BLYP run on lutetium pyrogermanate [C2/m], neutral O monovacancy (V_O) (site 2 of 3), 33-atom simulation cell, with respect to the elemental phases (remark: doubtful: it includes the strain energy of another functional's geometry) finished: E_f = 3.52 eV
r²SCAN+rVV10 run on CrMo2NPt [P4/mmm], neutral Mo on the Pt site (Mo_Pt), 30-atom simulation cell, with respect to the elemental phases (remark: doubtful: it includes the strain energy of another functional's geometry) finished: E_f = 0.90 eV
N12 run on CoGeY [P4/nmm], neutral Co on the Y site (Co_Y), 24-atom simulation cell, with respect to the elemental phases (remark: doubtful: it includes the strain energy of another functional's geometry) finished: E_f = 3.23 eV
HSE run on AgBaSn [P4/nmm], neutral Ag on the Sn site (Ag_Sn), 24-atom simulation cell, with respect to the elemental phases (remark: doubtful: it includes the strain energy of another functional's geometry) finished: E_f = 0.64 eV
r²SCAN+D3(BJ) run on ordered Cd0.25Zn0.75S0.5Te0.5 [Pm], neutral Te on the Cd site (Te_Cd), 32-atom simulation cell, with respect to the elemental phases finished: E_f = 2.62 eV
DFT-LDA run on Cd2Zn6S5Se3 [P3m1], neutral Zn interstitial, 48-atom cell, from the pure elements (remark: doubtful: it includes the strain energy of another functional's geometry) finished: E_f = 2.86 eV
PET-OMat-S+D3(BJ) (machine-learned potential) run on AlClS [P2_1/m], neutral S on the Cl site (S_Cl), 48-atom simulation cell, with respect to the elemental phases finished: E_f = 2.95 eV
AM05 run on Nb5S2 [P-1], neutral S on the Nb site (S_Nb) (13-fold site), 28-atom cell, Nb-rich growth conditions (remark: doubtful: it includes the strain energy of another functional's geometry) finished: E_f = 2.44 eV
r²SCAN+D3(BJ)-ATM run on Ge4Sc3 [Cmcm], neutral Ge self-interstitial (Ge_i), 42-atom cell, Ge-rich growth conditions (remark: doubtful: it includes the strain energy of another functional's geometry) finished: E_f = 1.63 eV
GGA-PBEsol run on Ag2BaGeS4 [I222], neutral Ag on the Ba site (Ag_Ba), 32-atom simulation cell, with respect to the elemental phases finished: E_f = 5.28 eV
BLYP run on HfSbTi [P4/nmm], neutral Ti monovacancy (V_Ti), 24-atom simulation cell, with respect to the elemental phases (remark: doubtful: it includes the strain energy of another functional's geometry) finished: E_f = 0.69 eV
r²SCAN run on InNa5S4 [P2_1/m], neutral S monovacancy (V_S) (site 2 of 3), 40-atom simulation cell, with respect to the elemental phases finished: E_f = 2.94 eV
SevenNet-0 (machine-learned potential) run on Cu2ScZn10 [P-1], neutral B in an interstitial position (B_i), 26-atom simulation cell, with respect to the elemental phases finished: E_f = 1.60 eV
PET-MAD-S 1.6 (machine-learned potential) run on L10 CdPd, neutral Cd monovacancy (V_Cd), 32-atom cell, Pd-rich growth conditions finished: E_f = 0.77 eV
GGA-PBEsol run on ordered Hf0.25Zr0.75O2 [C222], neutral Zr monovacancy (V_Zr) (site 1 of 2), 36-atom simulation cell, with respect to the elemental phases finished: E_f = 17.86 eV
HSE run on MnPdPt14 [P4/mmm], neutral Pt monovacancy (V_Pt) (site 3 of 5), 32-atom simulation cell, with respect to the elemental phases (remark: doubtful: it includes the strain energy of another functional's geometry) finished: E_f = 1.28 eV
MACE-MPA-0 (machine-learned potential) run on BiLaTe [Pnma], neutral Bi monovacancy (V_Bi), 24-atom simulation cell, with respect to the elemental phases finished: E_f = 0.82 eV
MACE-MPA-0 (machine-learned potential) run on Ga3Ni4SiY2 [P-4m2], neutral Ga monovacancy (V_Ga) (5-fold site), 30-atom simulation cell, with respect to the elemental phases finished: E_f = 1.95 eV
HSE run on CuInPd4 [C2/m], neutral Pd monovacancy (V_Pd) (next to 3 Cu, 2 In and 7 Pd), 36-atom simulation cell, with respect to the elemental phases (remark: doubtful: it includes the strain energy of another functional's geometry) finished: E_f = 1.28 eV
HSE run on AlGa8Sc2 [P4/mmm], neutral Al on the Ga site (Al_Ga) (site 3 of 3), 44-atom simulation cell, with respect to the elemental phases (remark: doubtful: it includes the strain energy of another functional's geometry) finished: E_f = 0.09 eV
GGA-PBEsol run on Fe4Co3Ni3 [Pm], neutral Ni vacancy (next to 4 Co, 6 Fe and 2 Ni), 40-atom cell, from the pure elements (remark: doubtful) finished: E_f = 2.14 eV
HSE run on Pd2Au3Cu [C2/m], neutral Au-on-Pd antisite (site 3 of 3), 36-atom cell, from the pure elements (remark: doubtful: it includes the strain energy of another functional's geometry) finished: E_f = 0.22 eV
MS-PBEl run on lead palladium oxide [Imma], neutral Pb on the Pd site (Pb_Pd), 32-atom simulation cell, with respect to the elemental phases (remark: doubtful: it includes the strain energy of another functional's geometry) finished: E_f = 0.78 eV
HSE run on Pt5RhTa6 [Immm], neutral Ta monovacancy (V_Ta) (next to 7 Pt, 1 Rh and 4 Ta), 36-atom simulation cell, with respect to the elemental phases (remark: doubtful: it includes the strain energy of another functional's geometry) finished: E_f = 2.78 eV
r²SCAN+SOC run on InIr2Mg [Fm-3m], neutral Mg on the In site (Mg_In), 32-atom simulation cell, with respect to the elemental phases (remark: doubtful) finished: E_f = 0.02 eV
GGA-PBEsol run on Bi2GeSe4 [R-3m], neutral Ge on the Bi site (Ge_Bi), biaxial ε∥ = +0.8%, (0001) plane in the ordered lattice's basis, cell size 28 atoms, μi at pure-element values finished: E_f = -0.20 eV
r²SCAN run on La4PtRhTe2 [P2/m], neutral Rh on the Te site (Rh_Te) (site 1 of 2), 32-atom simulation cell, with respect to the elemental phases finished: E_f = 3.23 eV
GGA-PBEsol run on Ba3Nb2O9Y [P-3m1], neutral Nb self-interstitial (Nb_i), 30-atom simulation cell, with respect to the elemental phases finished: E_f = 5.73 eV
r²SCAN+rVV10+SOC run on CoLaSrY2 [P4/mmm], neutral Sr monovacancy (V_Sr), 30-atom simulation cell, with respect to the elemental phases (remark: doubtful: it includes the strain energy of another functional's geometry) finished: E_f = 1.32 eV
GGA-PBEsol run on ordered In0.5Al0.5P0.125As0.875 [R3m], neutral Al monovacancy (V_Al) (site 3 of 4), 48-atom simulation cell, with respect to the elemental phases (remark: doubtful) finished: E_f = 3.05 eV
HSE run on CaMg4Rh [Pmma], neutral Ca vacancy, 48-atom cell, from the pure elements (remark: doubtful: it includes the strain energy of another functional's geometry) finished: E_f = 2.15 eV
r²SCAN run on C4CrHf4Ti [C2/m], neutral N in an interstitial position (N_i), 30-atom simulation cell, with respect to the elemental phases (remark: doubtful) finished: E_f = -3.41 eV